First-principles data

DFT-HSE06 gives WNi<sub>3</sub>Zn<sub>2</sub> (space group P4/mmm) (remark: without LO-TO splitting) a highest Γ-point phonon frequency of 250 cm-1.
DFT-r2SCAN predicts that GaAl<sub>2</sub>P<sub>2</sub>As (space group I-4m2) (+3% uniaxial deformation along [110]) (remark: without LO-TO splitting) has a highest Γ-point phonon frequency of 441 cm-1.
HSEsol predicts that BaLa<sub>2</sub>Hg<sub>3</sub> (space group P4/mmm) (remark: without LO-TO splitting) has a highest Γ-point phonon frequency of 96 cm-1.
SevenNet-l3i5+D3(BJ) (machine-learned potential) predicts that LiAg<sub>3</sub>TiSe<sub>4</sub> (space group P-43m) (remark: without LO-TO splitting) has a highest Γ-point phonon frequency of 264 cm-1.
HSE03 predicts that TiNbSiGe (space group Pmm2) (remark: doubtful; without LO-TO splitting) has a highest Γ-point phonon frequency of 385 cm-1.
PET-OMat-S (machine-learned potential) gives ordered GdP<sub>0.75</sub>Sb<sub>0.25</sub> (space group Cmmm) (remark: without LO-TO splitting) a highest Γ-point phonon frequency of 267 cm-1.
PET-OMAD-S (machine-learned potential) predicts that TiCuZnSn (space group Pmmm) (remark: without LO-TO splitting) has a highest Γ-point phonon frequency of 278 cm-1.
MACE-MPA-0 (machine-learned potential) gives Pb<sub>6</sub>CdSTe<sub>6</sub> (space group R3m) (-0.75% biaxial strain parallel to (0001)) (remark: without LO-TO splitting) a highest Γ-point phonon frequency of 208 cm-1.